Fe2SiGe7As3P5 (P1); r²SCAN+rVV10 (remark: doubtful: it includes the strain energy of another functional's geometry); alloy formation enthalpy from the P1 parent compounds Fe₂Si₈As₃P₅ and Fe₂Ge₈As₃P₅ 6.544 meV/atom